According to DFT-r2SCAN, cubic BAsO3 (P2_13) has a theoretical band gap of 5.50 eV. According to r²SCAN+rVV10, CsNaBiS2 (Pc) has a theoretical band gap of 1.81 eV.